Calculated properties

(010)-oriented YCu2 surface (space group Imma); r²SCAN; surface energy γ 1.4 J m⁻²
Ni3Mo2O8(TeO3) (space group C2/m); r²SCAN; heat of formation -1.6 eV atom⁻¹